First-principles data

We ran HSE06 hybrid DFT on the (100) surface of Dy3InS6 (space group Pnnm) (ending in S over half a plane of Dy, DyS and 2 S, from the bulk band edges) (remark: 4f levels left out) and found that its E_vac − E_VBM is 6.2 eV.

We ran r²SCAN+rVV10 with HSE06 band edges on a native Se interstitial in Ba2OSe (space group No. 31) (remark: further charges may be stable) and found that its transition level ε(0/-2) measured from the VBM is 1.79 eV and its transition level ε(0/-2) measured down from the CBM is 1.10 eV.

When Al on Mg's site in CaMg3(CO3)4 (space group R32) is calculated with r²SCAN with HSE06 band edges, the transition level ε(-2/-3) measured from the VBM is 6.28 eV and the transition level ε(-2/-3) measured down from the CBM is 0.76 eV.

When O vacancy in HfO2 (space group Pca21) is calculated with HSE06 hybrid DFT, the M_tot (q = +2) is 0 μ_B, the M_tot (q = +1) is 1 μ_B, the M_tot (q = 0) is 0 μ_B, the M_tot (q = -1) is 1 μ_B and the M_tot (q = -2) is 0 μ_B.

When the (111) surface of Co9Se8 (space group Fm-3m) (ending in Co over Co and 4 Se and, on the other side, ending in Co over 4 Se) is calculated with r2SCAN meta-GGA, the average surface formation energy is 0.68 J m-2 and the average of the principal surface stresses (mean of both faces, tension positive) is -1.3 N/m.

When a Si dopant on a Sb site in O6SbScTi (space group No. 163) is calculated with HSE06 hybrid DFT, the acceptor ionization energy (0/-1) is 1.04 eV and the transition level ε(0/-1) measured down from the CBM is 3.39 eV.

We ran r2SCAN meta-GGA on the (010) facet of Ag3O4 (space group No. 14) (top layer O, then Ag and O and, on the other side, top layer Ag, then O and O) and found that its average surface formation energy is 1.02 J m-2 and its average of the principal surface stresses (mean of both faces, tension positive) is 1.8 N/m.

We ran r2SCAN meta-GGA on the (021) facet of AgBa3 (space group No. 63) (top layer Ba, then Ag) and found that its work function φ is 2.3 eV.

We ran HSE06 hybrid DFT on the (20-1) facet of P3Sr (space group No. 12) (top layer Sr, then Sr and 6 P, from the bulk band edges) and found that its conduction band minimum below the vacuum level is 2.2 eV.

We ran r²SCAN with HSE06 band edges on a Nd dopant on a Pb site in B4O7Pb (space group No. 31) (remark: further charges may be stable) and found that its full width at half maximum of the emission band at 300 K for hole capture at charge 0 is 0.66 eV.

We ran r²SCAN+rVV10 on the (10-12) surface of BaAgSb (space group P63/mmc) (ending in AgSb over 2 Ba, from the bulk band edges) and found that its conduction band minimum below the vacuum level is 2.9 eV.

When the (100) facet of B2Mg3O8Pt (space group No. 12) (top layer O, then Mg, O and B, from the bulk band edges) is calculated with HSE06 hybrid DFT, the E_vac − E_VBM is 7.6 eV.